Simulation summary

[mBEEF] SrPt6B2 [P6/mmm]: density of states within about 0.2 eV of the Fermi level = 0.269 states/eV per atom